Calculated properties

crystal  symmetry  system  theory  remark  result
amorphous La2Hf2O7  -  reaction La-O + NH3 → La-NH2 + H-O of one molecule with one La-O bond, at one 2.55 Å bond picked as typical, with the attacked La bonded to 8 O, and the leaving O to 1 Hf and 3 La at angles of 101°, 111° and 115° to the bond, in the product  r²SCAN+rVV10  a learned potential made the glass; other bonds change too; the attacked bond doesn't fully break  Bader charge of the attacked La 2.17 e; Bader charge of the leaving O -1.35 e; Bader charge of the molecule's N -1.53 e; Bader charge of the transferred H 0.59 e
beta-Ga2O3  -  Ca–vacancy defect pair (Ca_{Ga}–V_{Ga}), on the Ga site with 4 O neighbours at a mean 1.84 Å and the Ga site with 6 O neighbours at a mean 2.00 Å, net spin 0 μB at charge -2 and 1 μB at charge -3, in a metastable form at charge -2  DD-r²SCAN  one charge is never the lowest (negative U); may be a broken-symmetry spin state; the pair isn't bound at some charges; an unsure charge correction; the host also self-traps holes; such barriers missed their lab check, and real ones can be far lower  Marcus capture barrier (hole capture at charge -3) 0.20 eV
AlN  -  Zn–vacancy defect pair (Zn_{Al}–V_{Al}), net spin 2 μB at charge -2 and 1 μB at charge -3, in a metastable form at charge -3  HISS  the pair isn't bound at some charges; such barriers missed their lab check, and real ones can be far lower  Marcus capture barrier (electron capture at charge -2) 1.46 eV; Marcus capture barrier (hole capture at charge -3) 1.91 eV
O vacancy with added H near the interface of amorphous Al2O3 on ZnO(11-20)  -  0.5 Å into the ZnO from interface 1  HSE  one site in one model; shallow levels aren't counted; the passivant doesn't stay bonded at the defect; its depth differs with its charge  stable charge with the Fermi level at the VBM of ZnO 3 e; stable charge with the Fermi level at the CBM of ZnO 1 e
4H-CSi  -  Ga–Mg defect pair (Ga_{Si}–Mg_{Si}), 4H polytype, charge 0, spin 3/2, on the hexagonal site of Si and the quasi-cubic site of Si, about Cs symmetry, nucleus: C with 2 Si at 1.82 Å, 1 Ga at 1.99 Å and 1 Mg at 2.08 Å, with the most spin  HSE  -  isotropic ¹³C hyperfine coupling a 14.2 MHz; axial ¹³C hyperfine coupling b (A∥ = a + 2b) 16.3 MHz; net spin on the atom (in its Voronoi cell) 0.551 electrons; net s spin on the atom (in its PAW sphere) 0.016 electrons; net p spin on the atom (in its PAW sphere) 0.301 electrons
gaseous Ge(hmds)(OH)  -  name: (bis(trimethylsilyl)amido)(hydroxo)germanium  binary-encounter-Bethe (BEB) theory on Hartree-Fock orbitals with an ωB97M-V threshold  not checked against measurements  electron energy at the peak of the ionization cross section 72 eV
adsorbed HI on the aluminum-terminated (001) surface of θ-phase CuAl2 precovered by 19.2 hydrogen atoms per square nanometer  -  1.46 nm² cell  optB88-vdW//rev-vdW-DF2  the same calculation in rev-vdW-DF2 missed its lab check on clean surfaces; the surface itself rearranges  adsorption energy (negative if bound) -0.27 eV
HfZrO4  Pc  La on Hf's site next to interstitial H, polar orthorhombic phase, Hf and Zr in alternate (001) planes, charge +1, spin 1/2, about C1 symmetry, nucleus: H with 1 O at 0.98 Å, 1 Zr at 2.41 Å, 1 Hf at 2.47 Å and 1 La at 2.92 Å, part of the defect, 5.01 Å from the atom with the most spin  PBEsol on HSE06 geometries  a lower, rearranged state exists  isotropic ¹H hyperfine coupling a 0.01 MHz; axial ¹H hyperfine coupling b (A∥ = a + 2b) 0.43 MHz; net spin on the atom (in its Voronoi cell) 0.000 electrons
Si  -  Zn–F defect pair (Zn_{Si}–F_{i}), net spin 2 μB at charge +1 and 1 μB at charge 0  HISS  the spin is unsure  mass-weighted displacement ΔQ between the charge states (+1/0) 3.23 amu^½ Å; largest displacement of an atom between the charge states (+1/0) 0.50 Å
bare β-Si3N4(0001)  -  band of the rock of CH3 bonded to N (mixed with the N-C stretch of CH2 bonded to C and N; N-C stretch of CH3 bonded to N; the 2nd highest in wavenumber of 3 such; 6 modes per cell) at the reacting site after the step Hf(NEtMe)4 → Hf(NEtMe)3* + NEtMe*, 1.5 nm² cell  rev-vdW-DF2  not checked against measurements; the product may have lower forms  infrared intensity (per cell, field normal to the surface) 4.6 km/mol
hydroxylated monoclinic HfO2(001), with 7.6 bridging OH per nm²  -  band of the symmetric Mo-O stretch of O bonded to two Hf and Mo (one mode per cell) at the reacting site after the step O-H* + O-MoO2Cl* → (O)2MoO2* + HCl (earlier: MoO2Cl2 binds at O-H and loses Cl as HCl), 1.1 nm² cell  r²SCAN+rVV10  such values missed their lab check in r2SCAN+rVV10; the product may have lower forms  harmonic wavenumber 701 cm-1
Ge  -  S–Sn defect pair (S_{Ge}–Sn_{Ge}), net spin 0 μB at charge +2 and 1 μB at charge +1  DD-r²SCAN  such barriers missed their lab check, and real ones can be far lower  Marcus capture barrier (electron capture at charge +2) 1.43 eV; classical capture barrier from the configuration-coordinate curves (hole capture at charge +1) 0.20 eV; Marcus capture barrier (hole capture at charge +1) 0.29 eV
clean (110) surface of tungsten  -  W atom (in Cl3W; bonded to 3 Cl, and to 4 W of the surface) of the adsorbed product of the step WCl4* → WCl3* + Cl* (earlier: WCl5 dissociates at its bond to Cl), coverage 0.88 per nm²  r²SCAN ΔSCF on r²SCAN+rVV10 geometries  its lab check passed, but had no case like this; the product may have lower forms; less sure for a transition metal in a compound  core-level W 4f7/2 binding energy (from the Fermi level, calibrated to one measured line) 31.33 eV; core-level W 4f7/2 binding-energy shift (relative to the substrate's own line) -0.06 eV; initial-state part of the W 4f7/2 shift (relative to the substrate's own line) 0.24 eV; final-state (screening) part of the W 4f7/2 shift (relative to the substrate's own line) -0.30 eV
bare α-quartz SiO2(0001), dangling bonds closed as Si–O–Si bridges  -  etch step (*O)3SiF + HF(g) → (*O)2SiF2 + *OH (HF breaking the Si-O back bond; once the site has reacted with 1 HF), 1.44 nm² cell  r²SCAN+rVV10  -  Si-F distance at the transition state (a bond that the reaction forms) 1.87 Å; O-H distance at the transition state (a bond that the reaction forms) 1.14 Å; F-H distance at the transition state (a bond that the reaction breaks) 1.23 Å; Si-O distance at the transition state (a bond that the reaction breaks) 1.73 Å; lower bound on the transition state's imaginary frequency 764 cm-1
reaction AlH3(N(CH3)3)* → AlH3* + N(CH3)3* on Al/Ir-terminated IrAl(110) precovered with 2.9 PF3 per nm²  -  1.02 nm² cell  harmonic transition-state theory on RPBE//rev-vdW-DF2  a bond is so stretched that an adsorbate may be little more than its pieces; it may split as it lands; only an estimate, as no saddle converged; may be too fast, as any rise to the separated fragments isn't counted  log10 of the forward rate constant in s⁻¹ (200 °C) 3.1; log10 of the forward rate constant in s⁻¹ (300 °C) 4.8; log10 of the forward rate constant in s⁻¹ (400 °C) 6.0
cubic C  Fd-3m, #227  substitutional Rh atom, charge 0, spin 1/2, about C3v symmetry, nucleus: C with 4 C at 1.52 to 1.54 Å, 3.65 Å from the atom with the most spin, mean of 3 alike  HSE  -  principal ¹³C hyperfine value (smallest in size) 6.76 MHz; principal ¹³C hyperfine value (middle in size) 6.84 MHz; principal ¹³C hyperfine value (largest in size) 10.1 MHz; core-polarization part of the isotropic ¹³C hyperfine coupling -0.83 MHz
In-Ga-Zn oxide (amorphous, 1:3:2 metal atomic ratio)  -  Zn atom (bonded to 4 O; 2.77 Å from the defect) at an O vacancy with one H 3.9 Å away (charge -1; as H on metal; the missing O was bonded to 1 Ga and 3 Zn; the metals nearest to the vacant site are Ga at 1.6 Å, Zn at 1.6 Å, Ga at 2.0 Å, Ga at 3.2 Å and Ga at 3.3 Å)  HSE06 on r²SCAN geometries  such values missed their lab check; a learned potential made the glass; it may ionize in a larger cell; metals trap two of the electrons, and in HSE06 such forms are almost never as stable as charge +1  quadrupole coupling C_Q of ⁶⁷Zn -22.4 MHz
free-standing (111) slab of polar orthorhombic (Pca21) HfO2 with 6 cation layers  -  polar axis c, with 1 × (OH⁻ added on the positive face and H⁺ added on the negative face), doped with 1 Si for Hf per 45 Å² cell, dopants in the outermost cation layer at the polarization's positive face  LDA on r²SCAN+rVV10 geometries  the same calculation in r2SCAN+rVV10 missed its lab check  segregation energy from the film's middle (negative if favorable) -1.306 eV per Si
isolated (10-11)-oriented La2O3 film with 6 cation layers, taken from the hexagonal P-3m1 structure  -  indexed on a 3.9 × 3.9 × 6.1 Å cell, 2×1 cell, with 3 HF taken up on each face per 55 Å² cell  r²SCAN+rVV10  not checked against measurements  effective coordination number in cation layer 1 (counted from the surface, mean of both faces) 5.9; effective coordination number in cation layer 2 (counted from the surface, mean of both faces) 6.2; effective coordination number in cation layer 3 (counted from the surface, mean of both faces) 5.9
adsorbed zinc cluster of 6 atoms on clean ZrN(100)  -  lowest form found, unreacted with the surface  r²SCAN+rVV10  this method missed its lab check; a larger cell may hold a lower, longer shape; the program warned about an electronic state; the flat form isn't level  energy to detach one atom as an isolated adatom 0.42 eV
reaction Co(iPr-amd)2* → Co(CH3CH(CH2)NC(CH3)NCH(CH3)CH3)(iPr-amd)* + H* on Co/Si-terminated CoSi(100) precovered with 20.5 Co per nm²  -  1.56 nm² cell, iPr-amd: N,N'-diisopropylacetamidinate  optB88-vdW//rev-vdW-DF2  the same calculation in rev-vdW-DF2 missed its lab check on clean surfaces' barriers  activation barrier from the adsorbed reactant 0.74 eV; energy of the transition state relative to the gas-phase reactant -4.33 eV
In-Ga-Zn oxide (amorphous, 10:1:1 metal atomic ratio)  -  In atom (bonded to 6 O at 2.07 to 2.38 Å), defect-free, quenched sample 5  r²SCAN  such values missed their lab check, which had only other elements; a learned potential made the glass  quadrupole coupling C_Q of ¹¹⁵In 136 MHz; field-gradient asymmetry η 0.84
first transition state in the aqueous cleavage of the B-O bond of B(OH)F-OSi(OH)3 (a cluster model of borosilicate glass) by HF with H3PO4  -  3 further explicit waters, etchant at 1 mol/L, its parts already together, associative path; at this point: B-F forms and H transfer  ωB97M-V/SMD//B3LYP-D4  -  B-O Wiberg bond order (bond to the leaving group) 0.95; intrinsic atomic orbital charge on the central B 1.03 e; intrinsic atomic orbital charge on the leaving O -0.88 e; B-F Wiberg bond order (forming bond) 0.20
Mo3Si(110) surface reaction SiCl2* → SiCl* + Cl* (Si-terminated slab, 14.8 at./nm² of preadsorbed Si)  -  1.35 nm² cell  harmonic transition-state theory on rev-vdW-DF2  this method missed its lab check on clean surfaces' barriers; the surface itself rearranges; the layer rearranges into a higher form than its reference, and a lower one may exist; the layer has a lower arrangement that the search missed  log10 of the backward rate constant in s⁻¹ (300 °C, per site at unit coverages) 8.4
amorphous In-Ga oxide (In:Ga = 2:1)  -  O atom (neighbours Ga at 1.85 Å (which has 4 O), In at 2.22 Å (6 O), In at 2.33 Å (6 O), In at 2.38 Å (6 O)), defect-free, quenched sample 7, 1 eV broadening, energy scale calibrated to ZnO's measured peak  r²SCAN with a full core hole  such values missed their lab check; a learned potential made the glass  onset of the O K-edge absorption (where the cross-section reaches 0.25 Mb) 531.95 eV; centroid of the O K-edge absorption (over 528 to 548 eV) 538.09 eV; peak energy of the O K-edge absorption (1st of 2 peaks) 534.1 eV; peak energy of the O K-edge absorption (2nd of 2 peaks) 537.1 eV
O-vacancy defect near the interface of an amorphous La2O3 film on amorphous HfO2  -  2.2 Å into the amorphous HfO2 from interface 2, at a site bonded to 4 Hf  HISS  one site in one model; shallow levels aren't counted; the defect moves or rebonds away from this site; a lower structure may be missing  stable charge with the Fermi level at the VBM of amorphous La2O3 2 e; stable charge with the Fermi level at the CBM of amorphous La2O3 -2 e
In-Ga-Zn oxide (amorphous, 1:2:1 metal atomic ratio)  -  O atom (bonded to 3 In and 1 Zn; 3.49 Å from the defect) at interstitial H (charge -1; as a hydroxyl; nearest metals Ga at 2.5 Å, In at 2.7 Å, In at 3.0 Å, Ga at 3.1 Å and Zn at 3.1 Å)  LAK on r²SCAN geometries  such values missed their lab check; a learned potential made the glass; it may ionize in a larger cell; metals trap two of the electrons, and in HSE06 such forms are almost never as stable as charge +1  quadrupole coupling C_Q of ¹⁷O 1.39 MHz
CH2C(O)CHC(CH2)O* on Al/Ru-terminated RuAl(110)  -  -  rev-vdW-DF2  -  net Bader charge on the adsorbate -1.85 e; work function change on adsorption (one adsorbate per 1.01 nm²) -0.53 eV; highest harmonic wavenumber of the adsorbate 3116 cm-1
TS2 for Si–N bond cleavage in Si(OH)3–NHSiH3 (silicon nitride cluster model) by HF2⁻ in water  -  2 further explicit waters, etchant at 1 mol/L, associative path; at this point: 2 H transfers  B3LYP-D4/C-PCM  -  Si-N distance (bond to the leaving group) 1.817 Å; magnitude of the imaginary frequency 1060 cm-1
acac* + HCOOH* → Hacac* + HCOO* on Pt(111)  -  Hacac: acetylacetone (enol), acac: acetylacetonate  r²SCAN+rVV10//rev-vdW-DF2  the same calculation in rev-vdW-DF2 missed its lab check  activation barrier from the separately adsorbed reactants 0.06 eV
the second transition state in the aqueous cleavage of the Si-C bond of Si(OH)3-CF3 (a cluster model of a low-k film, as made or after a plasma) by F⁻  -  3 further explicit waters, etchant at 1 mol/L, associative path; at this point: Si-C breaks and H transfer  B3LYP-D4/C-PCM  -  Si-C distance (bond to the leaving group) 2.942 Å; magnitude of the imaginary frequency 120 cm-1
amorphous In-Ga oxide (In:Ga = 1:5)  -  O atom (bonded to 3 Ga; 3.85 Å from the defect) at interstitial H (charge -1; as a hydroxyl; nearest metals Ga at 2.3 Å, Ga at 2.6 Å, In at 2.7 Å, Ga at 2.8 Å and Ga at 3.1 Å)  LAK on r²SCAN geometries  such values missed their lab check; a learned potential made the glass; metals trap two of the electrons, and in HSE06 such forms are almost never as stable as charge +1  quadrupole coupling C_Q of ¹⁷O 4.31 MHz